Simulation summary

non-crystalline InGaZnO$_4$, hydroxyl's O at interstitial H (charge +1) by r2SCAN (remark: such values missed their lab check; a learned potential made the glass; some sites aren't minima in HSE06; some sites include a lasting rearrangement of the glass) -> size of the quadrupole coupling C_Q of ¹⁷O, mean over the 4 sites where it's bonded to 2 In 6.65 MHz, mean magnitude of the ¹⁷O quadrupolar coupling constant C_Q over the 7 sites coordinated by 2 In and 1 Ga 5.37 MHz, mean magnitude of the ¹⁷O quadrupolar coupling constant C_Q over the 9 sites coordinated by 1 In and 1 Ga 5.86 MHz